First-principles data

DFT-r2SCAN run on MgCo₃Zn₂ (space group #189) finished: net magnetization = 0.83 μ_B/atom
r2SCANh run on ZnHfWO₆ (space group #146) finished: net magnetization = 0.00 μ_B/atom
r2SCAN+rVV10 run on BeAl₂As₂Te (space group #156) finished: net magnetization = 0.00 μ_B/atom
DFT-r2SCAN run on W2RhZn (space group Pmma) finished: net magnetization = 0.00 μ_B/atom
DFT-r2SCAN run on Mn₃Pd (space group #71) finished: net magnetization = 0.00 μ_B/atom
r2SCAN+rVV10 run on CsKAg₄Te₂Se (space group #129) finished: net magnetization = 0.00 μ_B/atom
r2SCAN+U run on SrTiO₂ (space group #123) finished: net magnetization = 0.00 μ_B/atom
DFT-r2SCAN run on Ti₃O₃N (space group #221) finished: net magnetization = 0.00 μ_B/atom
DFT-r2SCAN run on Fe9Pd3N2 (space group P-3m1) finished: net magnetization = 1.88 μ_B/atom
DFT-r2SCAN run on La₂CoSn₄ (space group #38) finished: net magnetization = 0.00 μ_B/atom
r2SCAN+rVV10 run on BiPtO₄ (space group #2) finished: net magnetization = 0.00 μ_B/atom
DFT-r2SCAN run on Sc₂Nb₃Mn₉Al (space group #5) finished: net magnetization = 0.00 μ_B/atom
DFT-r2SCAN run on In₃Ti₂S₈ (space group #44) finished: net magnetization = 0.00 μ_B/atom
DFT-r2SCAN run on Al₆Ge (space group #166) finished: net magnetization = 0.00 μ_B/atom
r2SCAN+U run on Ba2VO4 (space group I4/mmm) finished: net magnetization = 0.00 μ_B/atom
r2SCAN+rVV10 run on Ni₂HfZrS₆ (space group #146) finished: net magnetization = 0.00 μ_B/atom
r2SCAN+rVV10 run on Ga2AlSbTe6 (space group C2/m) finished: net magnetization = 0.00 μ_B/atom
r2SCAN+U+rVV10 run on Ba₄ZnScOsMoO₁₂ (space group #59) finished: net magnetization = 0.00 μ_B/atom
DFT-r2SCAN run on HfNb₃Fe₈ (space group #156) finished: net magnetization = 1.40 μ_B/atom
r2SCAN+rVV10 run on GaTiSbO6 (space group P42nm) finished: net magnetization = 0.00 μ_B/atom
DFT-r2SCAN run on Gd₃YHf₃O₁₁ (space group #1) (remark: the magnetic order is undecided) finished: net magnetization = 0.39 μ_B/atom
DFT-r2SCAN run on Sr₄CaSi₂ (space group #12) (remark: the magnetic order is undecided) finished: net magnetization = 0.02 μ_B/atom
r2SCAN+rVV10 run on BaHg3Sc2Os2O12 (space group Pn-3) finished: net magnetization = 0.00 μ_B/atom
DFT-r2SCAN run on AuAl₅Si₄ (space group #51) finished: net magnetization = 0.00 μ_B/atom
DFT-HSE06 run on NbSbO₄ (space group #14) finished: net magnetization = 0.00 μ_B/atom
DFT-r2SCAN run on LaPtNbO₆ (space group #149) finished: net magnetization = 0.00 μ_B/atom
DFT-r2SCAN run on BaWCu2 (space group Pmma) finished: net magnetization = 0.00 μ_B/atom
DFT-r2SCAN run on Ce₂Co₃Al (space group #166) (remark: the magnetic order is undecided) finished: net magnetization = 0.00 μ_B/atom
r2SCAN+U run on DyCrTeO6 (space group P-31c) (remark: 4f moments left out) finished: net magnetization = 0.00 μ_B/atom
r2SCAN+rVV10 run on In₂SnO₅ (space group #9) finished: net magnetization = 0.00 μ_B/atom
r2SCAN+rVV10 run on CoInIrS₄ (space group #12) finished: net magnetization = 0.00 μ_B/atom
rev-vdW-DF2 run on CH₂ClF (space group #4) finished: net magnetization = 0.00 μ_B/atom